crystal & case & theory & remark & quadrupole coupling C_Q of ¹¹⁵In [MHz] & field-gradient asymmetry η \\
\hline
amorphous InGaZnO4 of low density (4.75 g/cm³) & In atom (with a share of the trapped electrons; neighbours O at 2.14, 2.18, 2.29 and 2.54 Å; nearest metal In at 2.86 Å; 1.94 Å from the defect) at an O vacancy (charge 0; the missing O was bonded to 3 In; nearest metals In at 1.9 Å, In at 2.1 Å, In at 2.4 Å, Ga at 3.3 Å and Ga at 3.6 Å) & LAK on r²SCAN geometries & such values missed their lab check, which had only other elements; a learned potential made the glass & -395 & 0.60 \\